Calculated properties

HF-assisted hydrolysis of the Ge–F bond of [GeF4-F]⁻ in aqueous solution, 3 further explicit waters, etchant at 1 mol/L, associative path by LC-ωPBE-D3(BJ)/SMD//B3LYP-D4 (remark: this method missed its lab check) => maximum Gibbs energy rise from the reactants or any on- or off-path minimum to a later transition state at 25 °C 70.9 kJ/mol, log10 of the Eyring rate constant per bond (s⁻¹) at 25 °C and 1 M etchant 0.4
amorphous gallium zinc oxide with an atomic Ga:Zn ratio of 1:5, O atom (neighbours Ga at 1.89 Å (which has 3 O), Zn at 2.01 Å (4 O), Zn at 2.03 Å (4 O), Zn at 2.03 Å (4 O); 3.18 Å from the defect) at an O vacancy holding one H (charge 0; as H on metal; the missing O was bonded to 2 Ga and 1 Zn; nearest metals Ga at 1.8 Å, Ga at 1.8 Å, Zn at 1.9 Å, Zn at 3.3 Å and Zn at 3.4 Å) by LAK on r2SCAN geometries (remark: a learned potential made the glass; it may ionize in a larger cell; this form is never the stable one in HSE06) => site-projected s spin magnetisation (PAW sphere) 0.005 electrons, p spin population ρp inside the atom's PAW sphere 0.053 electrons